Calculations on Ca/Si co-substituted AlN in the layered hexagonal phase, kept flat, with cation-site fractions of 8.33% and 8.33%, respectively (epitaxially strained to the (0001) plane of the wurtzite phase at +3% biaxial strain, single Al₄₀Ca₄Si₄N₄₈ SQS) with DFT-PBEsol (remark: not checked against measurements) yield a unit-cell parameter a of 3.243 Å and a lattice constant c of 4.310 Å.